Computed values

Formula, Symmetry, Case, Functional, Remark, Result, experiment
orthorhombic MoRu3, Pmmn, -, DFT (PBEsol), -, electron-phonon resistivity at 300 K 19.9 μΩ cm, -
Na2SnSTe2, P3m1, -, DFT (PBEsol), -, elastic stiffness coefficient c11 38.87 GPa; elastic stiffness coefficient c12 33.95 GPa; elastic stiffness coefficient c13 20.23 GPa; elastic stiffness coefficient c33 51.28 GPa; elastic stiffness coefficient c44 17.81 GPa, -
rhombohedral Mg2STe, R3m, -, mBEEF, -, volume 27.7 Å³/atom, -
Ca2AgZn2, Immm, -, DFT (PBEsol), -, density of states within about 0.2 eV of the Fermi energy 0.586 states/eV per atom; Hill-averaged shear modulus GH 22.14 GPa; polycrystalline Young's modulus (Hill) 57.54 GPa; unscreened plasma energy averaged over polarisation directions 5.084 eV; mean ρ0 × λ over crystal directions 12.51 10⁻¹⁶ Ω m²; Poisson's ratio (Voigt–Reuss–Hill average) 0.300, -
Ni3Ga2Ge, P-3m1, -, SevenNet-0 (machine-learned potential), -, ΔHf -0.29 eV per atom, -
orthorhombic In2BiSbS6, Pmn2_1, under biaxial strain of -0.75% in the (100) plane, GW (G0W0 from HSE06), -, computed minimum direct band gap 2.632 eV, -
trigonal ScAlN2, P3m1, -, DFT-LDA, -, computed energy band gap 3.30 eV, -
tetragonal VNiPt2, P4/mmm, -, DFT (PBEsol), without LO-TO splitting, maximum zone-center phonon frequency (no LO-TO splitting) 227 cm⁻¹, -
tetragonal MoAgGa2, P4/mmm, -, hybrid DFT (HSE06), doubtful, average Fermi velocity 5.071 10⁵ m/s, -
hexagonal SiGe, P-6m2, -, DFT (r2SCAN), -, computed energy band gap 0.55 eV, "Si0.5Ge0.5 (alloy, amorphous): optical gap = 1.45 eV (film, hydrogenated a-Si,Ge:H, about 50 at.% Ge, glow discharge, Tauc plot)"
rhombohedral LiYOSe, R3m, -, DFT (r2SCAN), without LO-TO splitting, maximum zone-center phonon frequency (no LO-TO splitting) 385 cm⁻¹, -
tetragonal In4AlAs5, I-4, -, mBEEF, -, ΔHf -0.40 eV per atom, -